- interstitial oxygen near the interface between HfO2 and Si(001), 0.6 Å into the Si from interface 2, the lower (001) face of Si against HfO2, bonded to 2 Si at charge 0, bonded to 1 Hf + 1 Si at charge -2: HISS (remark: one site in one model; one charge is only metastable; its rebonding leaves an atom further out short of a bond; its depth differs with its charge; the same calculation in HSE06 missed its lab check) transition level above valence band of Si (0/-2) 1.76 eV
- interstitial Si near the interface of SiO2 on Si(001) (model 3), 5.4 Å into the Si from interface 1, bonded to 4 Si at charge +2, bonded to 4 Si at charge -1: r2SCAN (remark: one site in one model; one charge is only metastable; the defect moves or rebonds away from this site; the same calculation in HSE06 missed its lab check) transition level above valence band of Si (0/-1) 0.95 eV
- F-decorated V_O near the interface of HfO2/SiO2/Si(001), 0.1 Å into the amorphous SiO2 from interface 1, the upper (001) face of Si against SiO2: HISS (remark: one site in one model; the same calculation in HSE06 missed its lab check) transition level above valence band of Si (+1/-1) 1.18 eV
- interstitial H near the interface of Si2N2O on Si(001), 5.6 Å into the Si from interface 1, bonded to 2 Si at charge +1, bonded to 1 Si at charge -1: TASK (remark: one site in one model; a metastable level in HSE06; the same calculation in HSE06 missed its lab check) transition level above valence band of Si (+1/0) 0.72 eV
- a Si dangling bond (backed by two N and one O) with added S near the interface of Si4O5N2 on Si(001), 1.9 Å into the amorphous Si4O5N2 from interface 1: TASK (remark: one site in one model; a lower structure may be missing; the same calculation in HSE06 missed its lab check) transition level above valence band of Si (0/-1) 0.02 eV
- silicon vacancy (V_Si) in the vicinity of the Si(001)-Al2O3 interface, 8.6 Å into the Si from interface 2, the lower (001) face of Si against Al2O3, at a site bonded to 4 Si: HISS (remark: one site in one model; one charge is only metastable; a nearby site is lower; a lower state of another sort isn't counted; the same calculation in HSE06 missed its lab check) transition level above valence band of Si (+2/+1) -0.10 eV